With HSE12, we obtain for BaSrBi4S12 (C2/m) (remark: doubtful: it includes the strain energy of another functional's geometry) an alloy formation enthalpy from the P-31m parent compounds BaBi2S6 and SrBi2S6 of 3.199 meV atom⁻¹.